Calculated properties

amorphous Ga-Zn mixed oxide with a molar Ga-to-Zn ratio of 5:1, O atom (bonded to 3 Ga; 3.11 Å from the defect) at interstitial H (charge -1; as a hydroxyl; nearest metals Ga at 2.4 Å, Ga at 2.6 Å, Ga at 2.7 Å, Zn at 3.0 Å and Ga at 3.2 Å); r2SCAN meta-GGA (remark: not checked against measurements; a learned potential made the glass; metals trap two of the electrons; without the cell's charged background, about 0.2 eV higher per unit of positive charge; with the core hole its sign may differ); O 1s XPS binding energy shift (initial-state approximation) referenced to the mean of all O sites in the defect-free film -0.16 eV; O 1s binding energy shift in the initial-state approximation, relative to the same atom without the defect -0.12 eV
zinc-blende SiGe (F-43m), Zn on Si's site, an ordered alloy, charge 0, spin 1, about C3v symmetry, nucleus: Si with 4 Ge at 2.40 Å, 6.04 Å from the atom with the most spin, mean of 6 alike; PBEsol on HSE06 geometries (remark: probably depends on the cell's size); net unpaired spin inside the atomic Voronoi polyhedron 0.014 electrons
ordered AlSb₀.₇₅As₀.₂₅ (P-43m), Sn_As defect, alloy with an ordered atomic arrangement; DD-RSH-CAM (remark: unreliable, as a larger cell changes the relaxation energy greatly; this method missed its lab check on levels); relaxation energy for electron capture in charge state 0 0.16 eV; mean phonon energy ħω for electron capture at q = 0 32 meV
2H-AlN, Be_Al–Y_Al, charge 0, spin 1/2, about C1 symmetry, nucleus: Y with 5 N at 2.13 to 2.87 Å, part of the defect, 2.19 Å from the atom with the most spin; DD-PBE0 on HSE06 geometries; net unpaired spin inside the atomic Voronoi polyhedron 0.056 electrons
SiH₃N(CH₃)₂* on CsCl-structured RuSi(110), Ru/Si-terminated, precovered with 7.2 Cl nm⁻², surface cell area 0.97 nm²; rev-vdW-DF2 (remark: this method missed its lab check on clean surfaces; the surface itself rearranges; the layer rearranges into a higher form than its reference, and a lower one may exist; it may split as it lands); E_ads − E_ads(clean surface), positive if weaker 0.82 eV
aqueous etch step in which water, assisted by H₃PO₄, cleaves the Si-Si bond of the Si cluster model SiH₂(OH)-SiH₃, 3 additional explicit water molecules, 1 M etchant, direct pathway without adduct formation; ωB97M-V/SMD//B3LYP-D4 (remark: this method missed its lab check); G(reactant complex) − G(separated reactants) at 25 °C 17.8 kJ/mol; free-energy barrier from the separated reactants for Si–O bond formation and Si–Si bond cleavage with 3 hydrogen transfers at 25 °C 114.4 kJ/mol; free energy of the product complex with respect to the isolated reactants at 25 °C -81.5 kJ/mol
O vacancy close to the o-HfO₂(100)/a-SiO₂ heterointerface, 0.3 Å into the orthorhombic HfO2 from interface 2, total charge +1, reaction: H in the O vacancy → the vacancy + H on a nearby anion; HSE06 + transition-state theory with a kT/h prefactor (remark: one path at one site in one model; not checked against measurements); log₁₀ of the forward reaction rate (s⁻¹) including zero-point energy at 125 °C -14.0; log₁₀ of the forward reaction rate (s⁻¹) including zero-point energy at 400 °C -2.8; log10 k_r (s⁻¹, ZPE-corrected, T = 125 °C) -0.2; log10 k_r (s⁻¹, ZPE-corrected, T = 400 °C) 5.4
atomic H adsorbed on Si-terminated tetragonal WSi2(112) precovered with 5.6 I per nm², 1.24 nm² cell; rev-vdW-DF2 (remark: this method missed its lab check on clean surfaces; the surface itself rearranges; the layer has a lower arrangement that the search missed; may include a further rebuilding of the surface); formation energy w.r.t. H₂ gas -0.24 eV; E_ads − E_ads(clean surface), positive if weaker 0.33 eV
OH⁻-mediated Si–Ge bond scission in the SiGe model cluster Si(OH)F₂-GeH₃ in water, associative attack at 1 molar etchant, with 3 more water molecules included explicitly; PBE0-D3(BJ)/SMD//B3LYP-D4 (remark: this method missed its lab check; ωB97M-V's barriers for Ge and SiGe are far above those from measured etch rates); effective activation Gibbs energy at 25 °C (maximum rise above the lowest preceding minimum, reactants included) 47.6 kJ/mol; log₁₀(k_TST/s⁻¹) per bond (25 °C, [etchant] = 1 M) 4.4
ZrN (Fm-3m), free-standing 1.03 nm diameter [100] nanowire, 32 atoms per repeat, as Zr16N16; r2SCAN meta-GGA (remark: not checked against measurements); energy per atom relative to the bulk crystal at 0 K 0.560 eV per atom; effective surface energy γ_eff at 0 K (excess energy per nominal area) 1.93 J m⁻²
gas-phase abstraction Ru(C2H5)Cp(CO)2 + O → Ru(CH3CH)Cp(CO)2 + OH; r2SCAN-D4 on a saddle from the learned potential OrbMol-v2 (remark: not checked against measurements; DFT didn't confirm this saddle); E(TS2) − E(separated reactants), triplet path, step 2 of 2 -59.4 kJ/mol
gas-phase Cp protonolysis CpRh(CH2=CHCH=CH2) + PH₃ → Rh(CH₂CHCHCH₂)(PH₂) + CpH; r2SCAN-D4//ωB97X-D3(BJ) (remark: the same calculation in ωB97M-V missed its lab check on activation energies; the saddle lies below the separated products); ΔH‡ (298 K, singlet path, vs. separated reactants) 89.7 kJ/mol
the reaction AlH(Cp)* → AlH* + (Cp)* on Al-terminated Ni2Al3(10-11); harmonic transition-state theory on optB88-vdW//rev-vdW-DF2 (remark: the same calculation in rev-vdW-DF2 missed its lab check on barriers); log10 of the forward rate coefficient in s⁻¹ at 200 °C 9.4; log10 of the forward rate coefficient in s⁻¹ at 300 °C 10.0; log10 of the forward rate coefficient in s⁻¹ at 400 °C 10.4; log10(k_rev/s⁻¹) at 300 °C, per site at unit coverages 4.2
interstitial O near the interface of amorphous Al2O3 on amorphous SiO2, 5.5 Å into the amorphous Al2O3 from interface 2, bonded to 1 O at charge +2, bonded to 2 Al at charge -2, Fermi level at the VBM of amorphous Al2O3, against O2 molecules; r2SCAN meta-GGA (remark: one site in one model; includes a wider rearrangement of the stack; not converged with the cell's size; not checked against measurements); formation energy, charge state +1 -0.69 eV; formation energy, charge state 0 0.05 eV
amorphous MgSiO3, one triplet O2 molecule, at one cell's lowest site, centred 2.44 Å from the nearest atom of the undisturbed glass, closest contact O to Mg 2.62 Å, at rest; r2SCAN+rVV10 (remark: a learned potential made the glass; bonds of the glass change; the search can miss sites where the gas takes an electron or reacts); highest harmonic frequency from the guest-only partial Hessian 1600 cm⁻¹; 2nd highest harmonic frequency of the guest (host atoms fixed) 190 cm⁻¹; harmonic vibrational frequency of the guest's 3rd highest mode with the glass atoms frozen 160 cm⁻¹; ω_harm of the guest (4th highest mode, fixed host) 140 cm⁻¹; ω_harm of the guest (5th highest mode, fixed host) 120 cm⁻¹; ω_harm of the guest (6th highest mode, fixed host) 70 cm⁻¹
a-InGaZnO (In:Ga:Zn = 1:3:6), H atom (neighbours Ga at 1.58 Å (which has 3 O), Zn at 2.02 Å (3 O), Zn at 2.15 Å (4 O); nearest O at 2.37 and 2.72 Å) at an O vacancy holding one H (charge -1; as H on metal; the missing O was bonded to 1 Ga and 3 Zn; nearest metals Ga at 1.8 Å, Zn at 2.0 Å, Zn at 2.0 Å, Zn at 2.6 Å and In at 3.3 Å); HSE06 on r2SCAN geometries (remark: such values missed their lab check, which had only other elements; a learned potential made the glass; it may ionize in a larger cell; metals trap two of the electrons, and in HSE06 such forms are almost never as stable as charge +1); C_Q(²H) 0.072 MHz; electric field gradient asymmetry parameter 0.30